When ordered In0.5Ga0.5N (#26) is calculated with r2SCAN+rVV10, the mass density is 6.66 g cm⁻³, the formation energy ΔEcp relative to the most competing phases is 31 meV atom⁻¹ and the cohesion energy is 4.22 eV per atom.
When NaCo3Se3 (#176) is calculated with r2SCAN meta-GGA, the mass density is 5.59 g cm⁻³, the formation energy ΔEcp relative to the most competing phases is 63 meV atom⁻¹ and the cohesion energy is 3.70 eV per atom.
We ran r2SCAN+rVV10 on BaRuP2O7 (#14) and found that its mass density is 4.69 g cm⁻³, its formation energy ΔEcp relative to the most competing phases is 114 meV atom⁻¹ and its cohesion energy is 5.60 eV per atom.
When Ti18Al5Sb6N9 (Cm) is calculated with r2SCAN meta-GGA, the mass density is 5.36 g cm⁻³, the formation energy ΔEcp relative to the most competing phases is 94 meV atom⁻¹, the cohesion energy is 5.36 eV per atom and the total DOS at the Fermi energy is 0.45 per eV per atom.
When Ni3In2Sb (#191) is calculated with r2SCAN meta-GGA, the mass density is 8.52 g cm⁻³, the cohesion energy is 3.72 eV per atom and the total DOS at the Fermi energy is 0.453 per eV per atom.
We ran r2SCAN meta-GGA on Ag8Ir8O27 (#6) and found that its mass density is 9.19 g cm⁻³, its formation energy ΔEcp relative to the most competing phases is 35 meV atom⁻¹, its cohesion energy is 4.23 eV per atom and its total DOS at the Fermi energy is 0.44 per eV per atom.
When Y6Hf12Ga4N9 (#2) is calculated with r2SCAN meta-GGA, the mass density is 10.09 g cm⁻³, the formation energy ΔEcp relative to the most competing phases is 24 meV atom⁻¹, the cohesion energy is 6.37 eV per atom and the total DOS at the Fermi energy is 0.37 per eV per atom.
We ran r2SCAN meta-GGA on NaCo4Al2Te2 (P4/mmm) and found that its mass density is 6.17 g cm⁻³, its cohesion energy is 3.79 eV per atom and its total DOS at the Fermi energy is 0.182 per eV per atom.
We ran r2SCAN meta-GGA on La48Ni15C (#8) (ISPIN = 1) and found that its mass density is 6.48 g cm⁻³, its cohesion energy is 4.31 eV per atom and its total DOS at the Fermi energy is 1.066 per eV per atom.
When K2TiO3 (Cmcm) is calculated with r2SCAN meta-GGA, the mass density is 3.04 g cm⁻³, the formation energy ΔEcp relative to the most competing phases is -49 meV atom⁻¹ and the cohesion energy is 5.14 eV per atom. When it is measured, the density is 3.1 g/cm³ (orthorhombic, 298 K).
When ordered K0.5Na0.5AgZnSiO4 (#1) is calculated with r2SCAN meta-GGA, the mass density is 4.66 g cm⁻³, the formation energy ΔEcp relative to the most competing phases is 34 meV atom⁻¹ and the cohesion energy is 4.63 eV per atom.
We ran r2SCAN meta-GGA on Ti2CdN (#164) and found that its mass density is 6.46 g cm⁻³, its formation energy ΔEcp relative to the most competing phases is 11 meV atom⁻¹, its cohesion energy is 4.91 eV per atom and its total DOS at the Fermi energy is 0.59 per eV per atom.